{"compound": "Ca2NpRb3S6", "space_group": "C2/m", "method": "r2SCAN+rVV10", "S 3p-band center vs. VBM (occupied states) [eV]": -1.62}
{"compound": "AgS2Tl3", "space_group": "C2/m", "method": "r2SCAN+rVV10", "S 3p-band center vs. VBM (occupied states) [eV]": -2.44}